## bare (110) face of tungsten, reaction Ru(EtCp)2 → C14H17Ru* + H* (by C-H scission; Ru(EtCp)2 = bis(ethylcyclopentadienyl)ruthenium) at a full inhibitor layer of 3-hexyne (bound by hexyne → C6H9* + ½ H2; 3.4 per nm²), 1.48 nm² cell, gas at 10 Pa
transition-state theory on r2SCAN+rVV10 results
remark: not checked against measurements; an unconfirmed saddle; with estimated vibrations
Arrhenius activation energy of the reaction from the adsorbed state (250 °C): 1.62 eV
log10 of the prefactor of the reaction from the adsorbed state in s⁻¹ (250 °C): 12.6
log10 of the rate constant of the reaction from the adsorbed state in s⁻¹ (250 °C): -3.0
log10 of the reverse rate constant in s⁻¹ (250 °C): 7.5
log10 of the reaction probability per collision (250 °C): -15.0

## low-density amorphous InGaZnO₄ (4.75 g/cm³), In atom (bonded to 4 O at 2.02 to 2.09 Å), defect-free, quenched sample 7
HSE06 on r2SCAN geometries results
remark: such values missed their lab check, which had only other elements; a learned potential made the glass
quadrupole coupling C_Q of ¹¹⁵In: 387 MHz

## gaseous MnMe(CO), name: carbonyl(methyl)manganese
binary-encounter-Bethe (BEB) theory on Hartree-Fock orbitals with an ωB97M-V threshold results
remark: not checked against measurements; Hartree-Fock's electronic state may differ from DFT's; a structure keeps a stray imaginary mode
peak total electron-impact ionization cross section: 9.17 Å²
electron energy at the peak of the ionization cross section: 82 eV

## diamond cubic elemental silicon, Taᵢ, charge +2, spin 3/2, about Td symmetry, nucleus: Si with 4 Si at 2.34 to 2.36 Å, 4.83 Å from the atom with the most spin, mean of 4 alike
HSE06 results
remark: sensitive to the k-mesh; rough, as it's sensitive to the k-mesh; the isotropic part lacks core polarization
isotropic ²⁹Si hyperfine coupling a: -9.02 MHz
axial ²⁹Si hyperfine coupling b (A∥ = a + 2b): -1.26 MHz

## gas-phase dissociation AlMe2(NH2)⁺ → AlMe(NH2) + CH3⁺
ωB97M-V//ωB97X-D3(BJ) results
remark: not checked against measurements
dissociation energy at 0 K: 4.47 eV

## splitting of the silicon–hydrogen bond of Si(GeH₃)₃–H (a cluster mimicking SiGe) by solvent water, 3 further explicit waters, in pure water, associative path
ωB97M-V/SMD//B3LYP-D4 results
remark: this method missed its lab check
Gibbs energy barrier at 25 °C (largest rise from the reactants or any minimum reached first): 144.3 kJ/mol
log10 of the Eyring rate per bond in s⁻¹ (25 °C, in pure water): -12.5

## gaseous YOBr, name: bromooxoyttrium
ωB97M-V without VV10//ωB97X-D3(BJ) results
dipole moment: 7.29 D

## cyclopentadienyl adsorbates on molybdenum (321), 1.11 nm² cell
rev-vdW-DF2 results
remark: not checked against measurements
mean formation energy per adsorbate (0.9 per nm², against CH4(g) and H2(g)): 3.10 eV
mean formation energy per adsorbate (1.8 per nm², against CH4(g) and H2(g)): 3.18 eV
mean formation energy per adsorbate (2.7 per nm², against CH4(g) and H2(g)): 3.37 eV
mean formation energy per adsorbate (3.6 per nm², against CH4(g) and H2(g)): 3.84 eV

## zirconium monosilicide in Cmcm, randomly distributed substitutional Si on Zr sites, 6.2 per 100 lattice sites, or 12% of the Zr sites, atoms at rest, averaged over directions
PBEsol + Kubo-Greenwood results
remark: not checked against measurements; many defects may have changed form on relaxing; not fully relaxed
residual resistivity: 146 μΩ cm
residual resistivity per defect concentration: 23 μΩ cm per % of sites

## OH/H-terminated GaAs(110) (one OH on each top-layer Ga, one H on each top-layer As), surface O atom (bonded to Ga, and to Mo of the adsorbate; 0.1 Å below the adsorbate-free surface's top heavy atom) beside the adsorbed product of the step O-H* + MoO2Cl2 → O-MoO2Cl* + HCl, coverage 0.74 per nm²
HSE06 ΔSCF on r2SCAN+rVV10 geometries results
remark: its lab check passed, but had no case like this; the surface is metastable, as it has a lower form; the product may have lower forms
core-level O 1s binding energy (from the vacuum level of the adsorbate-free surface, calibrated to one measured line): 536.07 eV

## Si(OEt)4 adsorbed on hydroxylated monoclinic HfO2(-111), with 2.3 terminal OH, 2.3 bridging OH and 2.3 H2O per nm², coverage 0.76 per nm², intact
rev-vdW-DF2//r2SCAN+rVV10 results
remark: not checked against measurements
adsorption energy (negative if bound): -1.09 eV

## gaseous cyclohexene
ωB97X-D3(BJ) results
Hirshfeld charge on each CH group: -0.02 e
Hirshfeld charge on each CH2 group: 0.01 e

## SiH₂I on the Si-terminated C49-TiSi₂(021) surface (a < c < b)
optB88-vdW//rev-vdW-DF2 results
remark: the same calculation in rev-vdW-DF2 missed its lab check
formation energy (against SiH4(g), HI(g) and H2(g)): -1.74 eV

## amorphous In-Ga-Zn oxide (In:Ga:Zn = 1:1:2), Zn atom (bonded to 4 O; to 5 O without the defect; 3.99 Å from the defect) at an O vacancy holding two H (charge 0; as two H on metals; the missing O was bonded to 2 In and 2 Zn; nearest metals Zn at 2.1 Å, Zn at 2.2 Å, In at 2.2 Å, In at 2.5 Å and Zn at 3.5 Å)
LAK on r2SCAN geometries results
remark: such values missed their lab check; a learned potential made the glass
quadrupole coupling C_Q of ⁶⁷Zn: -18.7 MHz

## tetragonal BaTiO₃(001) film (space group P4mm) between two short-circuited RuO₂-terminated SrRuO₃(001) electrodes, 17 cation planes thick, ending in BaO, cubic perovskite SrRuO3 strained to fit the film, abrupt single-domain model, with La in place of all the outermost cations at its top interface, polarized away from the top interface, reached by spontaneous reversal from the opposite polarity, at the interface that the polarization points toward
r2SCAN+rVV10 results
remark: not checked against measurements
areal density of contacts from the film's O to the electrode's Ru: 6.4 per nm²
shortest length of contacts from the film's O to the electrode's Ru: 2.07 Å
mean length of contacts from the film's O to the electrode's Ru: 2.07 Å
areal density of contacts from the film's Ba to the electrode's O: 25.4 per nm²
shortest length of contacts from the film's Ba to the electrode's O: 2.78 Å
mean length of contacts from the film's Ba to the electrode's O: 2.78 Å

## monoclinic HfO₂ of space group P21/c doped with Al at a 3.12% cation-site fraction and F at a 1.56% anion-site fraction, stress-free, one quasi-random Hf31AlO63F cell
r2SCAN+rVV10 results
effective coordination number of F: 3.0
mean bond length of F: 2.231 Å